formula, case, theory, remark, electric quadrupole interaction constant C_Q(⁶⁷Zn) [MHz]
amorphous InGaZnO4 (a-InGaZnO4), "Zn atom (bonded to 5 O; to 6 O without the defect; 2.58 Å from the defect) at an O vacancy (charge 0; the missing O was bonded to 1 In, 1 Ga and 2 Zn; nearest metals Ga at 1.5 Å, Zn at 1.7 Å, In at 2.3 Å, Zn at 2.6 Å and Zn at 3.3 Å)", LAK on r2SCAN geometries, such values missed their lab check; a learned potential made the glass, 23.3